compound	symmetry	case	functional	remark	⁹¹Zr anisotropic hyperfine coupling constant b (A∥ = a + 2b) [MHz]
m-zirconia	-	Cl–Al complex (Cl_O–Al_Zr), charge -1, spin 1/2, on the O site with 3 Zr at a mean 2.09 Å, about C1 symmetry, nucleus: Zr with 7 O at 2.05 to 2.30 Å, 3.29 Å from the atom with the most spin	HSE06	hardly checked against measurements for such a metal; the orbital term is left out, and may be large; the isotropic part lacks core polarization	-1.19
HfZrO4	Pc	Sc on Hf's site next to interstitial H, polar orthorhombic phase, Hf and Zr in alternate (001) planes, charge -1, spin 1/2, about C1 symmetry, nucleus: Zr with 7 O at 2.06 to 2.30 Å, with the most spin	r2SCAN on HSE06 geometries	hardly checked against measurements for such a metal; this charge is never the stable one; the orbital term is left out, and may be large; the isotropic part lacks core polarization; in a test radical the isotropic part was over 25% off the all-electron value	-14.6
tetragonal ZrSiO₄ (zirconium silicate)	I4₁/amd	vacancy–vacancy complex (V_Si–V_O), charge -1, spin 1/2, about C1 symmetry, nucleus: Zr with 8 O at 1.92 to 2.38 Å, 4.51 Å from the atom with the most spin	DD-PBE0 on HSE06 geometries	this charge is never the stable one; the isotropic part lacks core polarization	-0.66
w-aluminum nitride	-	Zr–O complex (Zr_Al–O_N), charge +1, spin 1/2, about Cs symmetry, nucleus: Zr with 4 N at 2.04 to 2.69 Å and 1 O at 2.20 Å, part of the defect and with the most spin	r2SCAN on HSE06 geometries	hardly checked against measurements for such a metal; the orbital term is left out, and may be large; the isotropic part lacks core polarization; in a test radical the isotropic part was over 25% off the all-electron value	19.0